r²SCAN run on Cd1 Se1 Te1 Zn1 (R3m, #160), +1.2% (10-10) biaxial strain finished: energy relative to the unstrained cell = 2.070 meV/atom, mean in-plane stress, positive in tension = 0.957 GPa
GGA-PBEsol run on HfSiO4 (F-43m), -2.4% uniaxial strain along [111] finished: energy relative to the unstrained cell = 3.361 meV/atom, uniaxial stress, positive in tension = -1.812 GPa
GGA-PBE run on Hf1 N2 Ti1 (P4/mmm, #123), +2% (001) biaxial strain (remark: doubtful) finished: energy relative to the unstrained cell = 14.29 meV/atom
MEAM (force field) run on MnFe3Ni12 (P4/mmm), +1.6% biaxial strain in the (001) plane finished: energy relative to the unstrained cell = 4.634 meV/atom, mean in-plane stress, positive in tension = 4.027 GPa
GGA-PBEsol run on SnGe3S4 (Pm), -0.5% uniaxial strain along [100] finished: energy relative to the unstrained cell = 0.095 meV/atom, uniaxial stress, positive in tension = -0.276 GPa
LDA run on Ga1 Sb1 Se2 Te1, isolated sheet, biaxial in-plane strain ε = +3% finished: energy relative to the unstrained cell = 14.04 meV/atom, mean in-plane stress, positive in tension = 2.655 N/m
GFN1-xTB (tight binding) run on Mo1 S4 W1, isolated sheet, biaxial in-plane strain ε = +4% finished: energy relative to the unstrained cell = 34.61 meV/atom, mean in-plane stress, positive in tension = 4.245 N/m
PET-OMat-S (machine-learned potential) run on rutile CrO2 (P42/mnm), -1.6% biaxial strain in the (110) plane finished: energy relative to the unstrained cell = 8.663 meV/atom, mean in-plane stress, positive in tension = -9.064 GPa